Compound, Case, Functional, Remark, Result, experiment
omega-phase titanium(10-10) slab, film thickness 18.5 Å, PBE, -, surface energy per unit area 2.40 J m-2, Ti (phase not stated): mean surface energy 1.69 J/m² (at the melting point)
hexagonal cerous oxide(0001) slab, film thickness 5.9 Å, r2SCAN, doubtful, work function Φ 2.41 eV, "Ce2O3 (phase not stated): work function 3.21 eV (1700 K, effective work function, thermionic emission)"